Calculated properties

Calculations on SnSi₃C₂Ge₂ [Amm2] (at p = 1.5 GPa) with SCAN yield a volume of 16 Å³ per atom.
With rev-vdW-DF2, we obtain for Ge2SbAsTe5 [P3m1] (+1.6% biaxial strain in the (0001) plane, other dimensions held) an E_strained − E_unstrained of 4.853 meV per atom and an avg. in-plane stress (+ = tension) of 1.634 GPa.